Computed values

With PBEsol, we obtain for a free-standing 1.81 nm thick (111) film of Pt (Fm-3m) (8 atomic layers, 300 K, current along [10-1]) (remark: not checked against measurements) a ballistic Landauer conductance per width of 43.8 G₀/nm, a ballistic Landauer conductance per cross-sectional area G/A of 1.87 ×10¹⁵ S/m², a ballistic conductance per unit area normalised by its bulk value of 0.877 and a conductivity normalised by its bulk value at the same constant τ of 0.699.

With r2SCAN, we obtain for a freestanding (111) thin film (t = 0.37 nm) of TiN (Fm-3m, no. 225) (3 atomic planes, both outermost planes Ti, [1-21] transport at 300 K) (remark: not checked against measurements; magnetic here, unlike the bulk, perhaps spuriously) a ballistic Landauer conductance per width of 5.90 G₀/nm, a ballistic Landauer conductance per cross-sectional area G/A of 1.25 ×10¹⁵ S/m², a ballistic conductance per unit area normalised by its bulk value of 0.972, a conductivity normalised by its bulk value at the same constant τ of 0.365 and a percentage of ballistic conductance from the spin channel that dominates transport of 50 %.

Calculations on a freestanding (110) thin film (t = 0.67 nm) of W (Im-3m, no. 229) (3-layer slab at 300 K, current in the [001] direction) with PBEsol + non-self-consistent spin-orbit coupling on rescaled r2SCAN geometries (remark: not checked against measurements) yield a ballistic electrical conductance per unit width with a rigid -0.2 eV shift of the Fermi level of 13.1 G₀/nm, a ballistic electrical conductance per unit width with a rigid -0.1 eV shift of the Fermi level of 12.4 G₀/nm, a ballistic electrical conductance per unit width with a rigid +0.1 eV shift of the Fermi level of 9.87 G₀/nm and a ballistic electrical conductance per unit width with a rigid +0.2 eV shift of the Fermi level of 9.79 G₀/nm.

With RPBE on rescaled r2SCAN geometries, we obtain for a freestanding (111) thin film (t = 0.67 nm) of Ir (Fm-3m, no. 225) (3-layer slab at 300 K, current in the [1-21] direction) (remark: not checked against measurements) a ballistic electrical conductance per unit width with a rigid -0.2 eV shift of the Fermi level of 18.0 G₀/nm, a ballistic electrical conductance per unit width with a rigid -0.1 eV shift of the Fermi level of 17.7 G₀/nm, a ballistic electrical conductance per unit width with a rigid +0.1 eV shift of the Fermi level of 17.1 G₀/nm and a ballistic electrical conductance per unit width with a rigid +0.2 eV shift of the Fermi level of 16.9 G₀/nm.

With RPBE on rescaled r2SCAN geometries, we obtain for a freestanding (111) thin film (t = 0.61 nm) of CoSi2 (Fm-3m, no. 225) (6 atomic layers, Si termination top and bottom, bulk-truncated d12(Si–Co) = 0.77 Å, ordered H adatoms (8.2 nm⁻²) on the top face only, 300 K, I ∥ [10-1]) (remark: not checked against measurements) a ballistic electrical conductance per unit width with a rigid -0.2 eV shift of the Fermi level of 6.01 G₀/nm, a ballistic electrical conductance per unit width with a rigid -0.1 eV shift of the Fermi level of 5.23 G₀/nm, a ballistic electrical conductance per unit width with a rigid +0.1 eV shift of the Fermi level of 4.04 G₀/nm and a ballistic electrical conductance per unit width with a rigid +0.2 eV shift of the Fermi level of 3.97 G₀/nm.

With RPBE on rescaled r2SCAN geometries, we obtain for a freestanding (111) thin film (t = 1.1 nm) of Rh (Fm-3m, no. 225) (5-layer slab at 300 K, current in the [10-1] direction) (remark: not checked against measurements; functionals differ widely on its moments) a ballistic electrical conductance per unit width with a rigid -0.2 eV shift of the Fermi level of 27.4 G₀/nm, a ballistic electrical conductance per unit width with a rigid -0.1 eV shift of the Fermi level of 26.2 G₀/nm, a ballistic electrical conductance per unit width with a rigid +0.1 eV shift of the Fermi level of 25.3 G₀/nm and a ballistic electrical conductance per unit width with a rigid +0.2 eV shift of the Fermi level of 25.1 G₀/nm.

Calculations on a freestanding (001) thin film (t = 1.7 nm) of TiSi2 (Fddd, no. 70) (a shortest and c longest, 8 atomic planes, 5.1 ordered F adatoms per nm² on the top side, I ∥ [1-10] at 300 K) with r2SCAN (remark: not checked against measurements) yield a ballistic electrical conductance per unit width with a rigid -0.2 eV shift of the Fermi level of 10.7 G₀/nm, a ballistic electrical conductance per unit width with a rigid -0.1 eV shift of the Fermi level of 9.73 G₀/nm, a ballistic electrical conductance per unit width with a rigid +0.1 eV shift of the Fermi level of 9.34 G₀/nm and a ballistic electrical conductance per unit width with a rigid +0.2 eV shift of the Fermi level of 9.76 G₀/nm.

With PBEsol + non-self-consistent spin-orbit coupling on rescaled r2SCAN geometries, we obtain for a freestanding (11-20) thin film (t = 0.73 nm) of WC (P-6m2, no. 187) (5-layer slab at 300 K, current in the [0001] direction) (remark: not checked against measurements; functionals differ widely on its moments) a ballistic electrical conductance per unit width with a rigid -0.2 eV shift of the Fermi level of 4.11 G₀/nm, a ballistic electrical conductance per unit width with a rigid -0.1 eV shift of the Fermi level of 4.28 G₀/nm, a ballistic electrical conductance per unit width with a rigid +0.1 eV shift of the Fermi level of 6.50 G₀/nm and a ballistic electrical conductance per unit width with a rigid +0.2 eV shift of the Fermi level of 6.69 G₀/nm.

Calculations on a freestanding (110) thin film (t = 0.67 nm) of Mo (Im-3m, no. 229) (3-atomic-layer slab, ordered N adsorption on the top side at a coverage of 7.1 × 10¹⁴ atoms/cm², conduction along [1-1-1] at 300 K) with RPBE on rescaled r2SCAN geometries (remark: not checked against measurements) yield a ballistic Landauer conductance per width of 8.40 G₀/nm, a ballistic Landauer conductance per cross-sectional area G/A of 0.966 ×10¹⁵ S/m², a ballistic conductance per unit area normalised by its bulk value of 0.791, a conductivity normalised by its bulk value at the same constant τ of 0.492 and a fraction of the adsorbate-free film's ballistic conductance along the same lattice direction of 0.614.

Calculations on a freestanding (100) thin film (t = 1.16 nm) of Nb (Im-3m, no. 229) (7-layer slab at 300 K, current in the [011] direction) with RPBE on rescaled r2SCAN geometries (remark: not checked against measurements) yield a ballistic Landauer conductance per width of 16.6 G₀/nm, a ballistic Landauer conductance per cross-sectional area G/A of 1.10 ×10¹⁵ S/m², a ballistic conductance per unit area normalised by its bulk value of 0.598 and a conductivity normalised by its bulk value at the same constant τ of 0.472.

Calculations on a free-standing 1.21 nm thick (100) film of Co (Fm-3m) (7 atomic layers, 300 K, current along [011]) with r2SCAN on rescaled PBEsol geometries (remark: not checked against measurements) yield a ballistic electrical conductance per unit width with a rigid -0.2 eV shift of the Fermi level of 19.5 G₀/nm, a ballistic electrical conductance per unit width with a rigid -0.1 eV shift of the Fermi level of 19.4 G₀/nm, a ballistic electrical conductance per unit width with a rigid +0.1 eV shift of the Fermi level of 21.0 G₀/nm and a ballistic electrical conductance per unit width with a rigid +0.2 eV shift of the Fermi level of 21.5 G₀/nm.

Calculations on a freestanding (110) thin film (t = 1.13 nm) of CuAl2 (I4/mcm, no. 140) (atomic layers: 11, termination: Al on Cu (both faces), unrelaxed first interlayer spacing: 0.77 Å, temperature: 300 K, current direction: [1-1-1]) with r2SCAN (remark: not checked against measurements) yield a ballistic electrical conductance per unit width with a rigid -0.2 eV shift of the Fermi level of 13.2 G₀/nm, a ballistic electrical conductance per unit width with a rigid -0.1 eV shift of the Fermi level of 12.7 G₀/nm, a ballistic electrical conductance per unit width with a rigid +0.1 eV shift of the Fermi level of 13.2 G₀/nm and a ballistic electrical conductance per unit width with a rigid +0.2 eV shift of the Fermi level of 13.5 G₀/nm.

Calculations on a freestanding (10-10) thin film (t = 0.47 nm) of Os (P63/mmc, no. 194) (4 atomic layers, both surfaces Os-terminated and cleaved 0.79 Å above the next layer, T = 300 K, transport along [1-210]) with r2SCAN (remark: not checked against measurements) yield a ballistic Landauer conductance per width of 8.68 G₀/nm, a ballistic Landauer conductance per cross-sectional area G/A of 1.42 ×10¹⁵ S/m², a ballistic conductance per unit area normalised by its bulk value of 1.21 and a conductivity normalised by its bulk value at the same constant τ of 0.841.

With PBEsol on rescaled r2SCAN geometries, we obtain for a freestanding (111) thin film (t = 0.78 nm) of RuAl (Pm-3m, no. 221) (9 atomic layers thick, Al-terminated top and bottom, top side covered with 6.5 ordered N adatoms per nm², current in the [1-21] direction at 300 K) (remark: not checked against measurements) a ballistic Landauer conductance per width of 4.44 G₀/nm, a ballistic Landauer conductance per cross-sectional area G/A of 0.445 ×10¹⁵ S/m², a ballistic conductance per unit area normalised by its bulk value of 0.324, a conductivity normalised by its bulk value at the same constant τ of 0.163 and a fraction of the adsorbate-free film's ballistic conductance along the same lattice direction of 0.832.

With PBEsol on rescaled r2SCAN geometries, we obtain for a free-standing 1.75 nm thick (0001) film of MoP (P-6m2) (11 atomic layers, both faces Mo-terminated, with 5.5 H atoms/nm² adsorbed in an ordered layer on the top face, 300 K, current along [11-20]) (remark: not checked against measurements) a ballistic Landauer conductance per width of 12.6 G₀/nm, a ballistic Landauer conductance per cross-sectional area G/A of 0.563 ×10¹⁵ S/m², a ballistic conductance per unit area normalised by its bulk value of 0.896, a conductivity normalised by its bulk value at the same constant τ of 0.512 and a fraction of the adsorbate-free film's ballistic conductance along the same lattice direction of 0.902.

With PBEsol on rescaled r2SCAN geometries, we obtain for a free-standing 1.89 nm thick (111) film of Al3Sc (Pm-3m) (8 atomic layers, 300 K, current along [10-1]) (remark: not checked against measurements) a ballistic electrical conductance per unit width with a rigid -0.2 eV shift of the Fermi level of 11.0 G₀/nm, a ballistic electrical conductance per unit width with a rigid -0.1 eV shift of the Fermi level of 11.0 G₀/nm, a ballistic electrical conductance per unit width with a rigid +0.1 eV shift of the Fermi level of 8.64 G₀/nm and a ballistic electrical conductance per unit width with a rigid +0.2 eV shift of the Fermi level of 9.45 G₀/nm.

Calculations on a freestanding (010) thin film (t = 1.17 nm) of NiSi (Pnma, no. 62) (7-atomic-layer slab, ordered N adsorption on the top side at a coverage of 3.5 × 10¹⁴ atoms/cm², conduction along [100] at 300 K) with r2SCAN (remark: not checked against measurements) yield a ballistic Landauer conductance per width of 6.76 G₀/nm, a ballistic Landauer conductance per cross-sectional area G/A of 0.448 ×10¹⁵ S/m², a ballistic conductance per unit area normalised by its bulk value of 0.693, a conductivity normalised by its bulk value at the same constant τ of 0.443 and a fraction of the adsorbate-free film's ballistic conductance along the same lattice direction of 0.751.

With RPBE on rescaled r2SCAN geometries, we obtain for a freestanding (100) thin film (t = 1.21 nm) of TaAs (I41md, no. 109) (7-layer slab at 300 K, current in the [001] direction) (remark: not checked against measurements; functionals differ widely on its moments) a ballistic electrical conductance per unit width with a rigid -0.2 eV shift of the Fermi level of 2.14 G₀/nm, a ballistic electrical conductance per unit width with a rigid -0.1 eV shift of the Fermi level of 2.38 G₀/nm, a ballistic electrical conductance per unit width with a rigid +0.1 eV shift of the Fermi level of 1.14 G₀/nm and a ballistic electrical conductance per unit width with a rigid +0.2 eV shift of the Fermi level of 1.63 G₀/nm.

Calculations on a freestanding (001) thin film (t = 1.95 nm) of MoSi2 (I4/mmm, no. 139) (atomic layers: 15, termination: Si on Mo (both faces), unrelaxed first interlayer spacing: 1.29 Å, temperature: 300 K, current direction: [010]) with PBEsol on rescaled r2SCAN geometries (remark: not checked against measurements) yield a ballistic Landauer conductance per width of 5.41 G₀/nm, a ballistic Landauer conductance per cross-sectional area G/A of 0.215 ×10¹⁵ S/m², a ballistic conductance per unit area normalised by its bulk value of 1.82 and a conductivity normalised by its bulk value at the same constant τ of 1.58.

With RPBE on rescaled r2SCAN geometries, we obtain for a freestanding (110) thin film (t = 1.36 nm) of WSi2 (I4/mmm, no. 139) (6-layer slab at 300 K, current in the [1-1-1] direction) (remark: not checked against measurements) a ballistic electrical conductance per unit width with a rigid -0.2 eV shift of the Fermi level of 8.60 G₀/nm, a ballistic electrical conductance per unit width with a rigid -0.1 eV shift of the Fermi level of 8.33 G₀/nm, a ballistic electrical conductance per unit width with a rigid +0.1 eV shift of the Fermi level of 6.41 G₀/nm and a ballistic electrical conductance per unit width with a rigid +0.2 eV shift of the Fermi level of 6.67 G₀/nm.

Calculations on a freestanding (100) thin film (t = 1.1 nm) of CoSi (P213, no. 198) (20 atomic layers, Co/Si termination on both surfaces, each cut 0.87 Å above the next Co/Si layer, ordered F adlayer on the top surface at 5.2 atoms/nm², T = 300 K, transport along the lower-conductance in-plane <100> direction) with RPBE on rescaled r2SCAN geometries (remark: not checked against measurements; functionals differ widely on its moments) yield a ballistic electrical conductance per unit width with a rigid -0.2 eV shift of the Fermi level of 3.70 G₀/nm, a ballistic electrical conductance per unit width with a rigid -0.1 eV shift of the Fermi level of 3.59 G₀/nm, a ballistic electrical conductance per unit width with a rigid +0.1 eV shift of the Fermi level of 3.41 G₀/nm and a ballistic electrical conductance per unit width with a rigid +0.2 eV shift of the Fermi level of 3.16 G₀/nm.

With RPBE on rescaled r2SCAN geometries, we obtain for a freestanding (111) thin film (t = 2.27 nm) of Cu (Fm-3m, no. 225) (11-layer slab at 300 K, current in the [1-21] direction) (remark: not checked against measurements) a ballistic Landauer conductance per width of 31.4 G₀/nm, a ballistic Landauer conductance per cross-sectional area G/A of 1.04 ×10¹⁵ S/m², a ballistic conductance per unit area normalised by its bulk value of 0.971 and a conductivity normalised by its bulk value at the same constant τ of 0.947.

Calculations on a freestanding (11-20) thin film (t = 0.27 nm) of Ru (P63/mmc, no. 194) (2-layer slab at 300 K, current in the [1-100] direction) with PBEsol on rescaled r2SCAN geometries (remark: not checked against measurements; functionals differ widely on its moments) yield a ballistic Landauer conductance per width of 4.77 G₀/nm, a ballistic Landauer conductance per cross-sectional area G/A of 1.37 ×10¹⁵ S/m², a ballistic conductance per unit area normalised by its bulk value of 0.968 and a conductivity normalised by its bulk value at the same constant τ of 0.337.

With r2SCAN, we obtain for a free-standing 0.64 nm thick (110) film of IrAl (Pm-3m) (3 atomic layers, with 7.9 N atoms/nm² adsorbed in an ordered layer on the top face, 300 K, current along [1-10]) (remark: not checked against measurements; the adsorbed layer is unstable against desorbing as molecules) a ballistic electrical conductance per unit width with a rigid -0.2 eV shift of the Fermi level of 6.30 G₀/nm, a ballistic electrical conductance per unit width with a rigid -0.1 eV shift of the Fermi level of 6.04 G₀/nm, a ballistic electrical conductance per unit width with a rigid +0.1 eV shift of the Fermi level of 4.68 G₀/nm and a ballistic electrical conductance per unit width with a rigid +0.2 eV shift of the Fermi level of 3.99 G₀/nm.

With r2SCAN, we obtain for a freestanding (111) thin film (t = 1.19 nm) of Ag (Fm-3m, no. 225) (5-layer slab at 300 K, current in the [10-1] direction) (remark: not checked against measurements) a ballistic Landauer conductance per width of 14.1 G₀/nm, a ballistic Landauer conductance per cross-sectional area G/A of 0.922 ×10¹⁵ S/m², a ballistic conductance per unit area normalised by its bulk value of 1.02 and a conductivity normalised by its bulk value at the same constant τ of 0.976.

With PBEsol on rescaled r2SCAN geometries, we obtain for a free-standing 1.27 nm thick (10-10) film of TaN (P-6m2) (10 atomic layers, unlike faces with the top one Ta-terminated, 300 K, current along [1-210]) (remark: not checked against measurements; a slightly lower magnetic state may exist) a ballistic Landauer conductance per width of 8.52 G₀/nm, a ballistic Landauer conductance per cross-sectional area G/A of 0.521 ×10¹⁵ S/m², a ballistic conductance per unit area normalised by its bulk value of 11.2 and a conductivity normalised by its bulk value at the same constant τ of 10.7.

Calculations on a freestanding (110) thin film (t = 3.04 nm) of NiAl (Pm-3m, no. 221) (15-layer slab at 300 K, current in the [001] direction) with r2SCAN (remark: not checked against measurements) yield a ballistic electrical conductance per unit width with a rigid -0.2 eV shift of the Fermi level of 36.5 G₀/nm, a ballistic electrical conductance per unit width with a rigid -0.1 eV shift of the Fermi level of 36.2 G₀/nm, a ballistic electrical conductance per unit width with a rigid +0.1 eV shift of the Fermi level of 35.7 G₀/nm and a ballistic electrical conductance per unit width with a rigid +0.2 eV shift of the Fermi level of 35.2 G₀/nm.

With RPBE on rescaled r2SCAN geometries, we obtain for a free-standing 0.69 nm thick (100) film of NbAs (I41md) (4 atomic layers, 300 K, current along [001]) (remark: not checked against measurements; a slightly lower magnetic state may exist) a ballistic electrical conductance per unit width with a rigid -0.2 eV shift of the Fermi level of 0.998 G₀/nm, a ballistic electrical conductance per unit width with a rigid -0.1 eV shift of the Fermi level of 1.34 G₀/nm, a ballistic electrical conductance per unit width with a rigid +0.1 eV shift of the Fermi level of 2.21 G₀/nm and a ballistic electrical conductance per unit width with a rigid +0.2 eV shift of the Fermi level of 2.44 G₀/nm.

With r2SCAN, we obtain for a freestanding (111) thin film (t = 0.77 nm) of RhAl (Pm-3m, no. 221) (9 atomic planes, both outermost planes Al, [10-1] transport at 300 K) (remark: not checked against measurements) a ballistic Landauer conductance per width of 5.70 G₀/nm, a ballistic Landauer conductance per cross-sectional area G/A of 0.571 ×10¹⁵ S/m², a ballistic conductance per unit area normalised by its bulk value of 1.39 and a conductivity normalised by its bulk value at the same constant τ of 1.28.

Calculations on a freestanding (112) thin film (t = 1.74 nm) of TaP (I41md, no. 109) (asymmetric slab of 16 atomic layers, Ta-terminated top surface, T = 300 K, transport along [1-10]) with PBEsol on rescaled r2SCAN geometries (remark: not checked against measurements; functionals differ widely on its moments) yield a ballistic electrical conductance per unit width with a rigid -0.2 eV shift of the Fermi level of 3.34 G₀/nm, a ballistic electrical conductance per unit width with a rigid -0.1 eV shift of the Fermi level of 4.13 G₀/nm, a ballistic electrical conductance per unit width with a rigid +0.1 eV shift of the Fermi level of 3.15 G₀/nm and a ballistic electrical conductance per unit width with a rigid +0.2 eV shift of the Fermi level of 3.78 G₀/nm.

Calculations on a freestanding (111) thin film (t = 0.62 nm) of NiSi2 (Fm-3m, no. 225) (6 atomic layers, Si termination top and bottom, bulk-truncated d12(Si–Ni) = 0.78 Å, ordered H adatoms (8 nm⁻²) on the top face only, 300 K, I ∥ [10-1]) with r2SCAN (remark: not checked against measurements; magnetic here, unlike the bulk, perhaps spuriously) yield a ballistic electrical conductance per unit width with a rigid -0.2 eV shift of the Fermi level of 5.34 G₀/nm, a ballistic electrical conductance per unit width with a rigid -0.1 eV shift of the Fermi level of 4.60 G₀/nm, a ballistic electrical conductance per unit width with a rigid +0.1 eV shift of the Fermi level of 4.28 G₀/nm and a ballistic electrical conductance per unit width with a rigid +0.2 eV shift of the Fermi level of 3.88 G₀/nm.

With r2SCAN, we obtain for a freestanding (110) thin film (t = 1.17 nm) of Ta (Im-3m, no. 229) (5-atomic-layer slab, ordered Cl adsorption on the top side at a coverage of 6.5 × 10¹⁴ atoms/cm², conduction along [1-1-1] at 300 K) (remark: not checked against measurements) a ballistic Landauer conductance per width of 16.4 G₀/nm, a ballistic Landauer conductance per cross-sectional area G/A of 1.09 ×10¹⁵ S/m², a ballistic conductance per unit area normalised by its bulk value of 0.638, a conductivity normalised by its bulk value at the same constant τ of 0.425 and a fraction of the adsorbate-free film's ballistic conductance along the same lattice direction of 0.885.